1. Ta4MoSi3C8 in P3m1, B substituting for C (site 4 of 8), 1 in 24: DFT-r2SCAN a-axis lattice constant 3.227 angstrom, unit-cell edge length c 22.38 angstrom, average distance from the dopant site to its 4 nearest neighbors 2.084 angstrom, volumetric strain based on volume per atom 0.421 %
2. Ag₄Sn in No. 87, (101) facet, thickness t = 10.6 Å: rev-vdW-DF2 near-Fermi-level density of states (DOS, window half-width ≈ 0.2 eV) 0.302 states/eV per atom
3. NbRh in No. 123, silver incorporated on the rhodium sublattice, site fraction 1/16: DFT-r2SCAN near-Fermi-level density of states (DOS, window half-width ≈ 0.4 eV) 0.796 states/eV per atom
4. HfTiIr₄Zn₂ in No. 123, neutral hafnium vacancy, 32 atoms/cell: HSE12s near-Fermi-level density of states (DOS, window half-width ≈ 0.4 eV) 0.247 states/eV per atom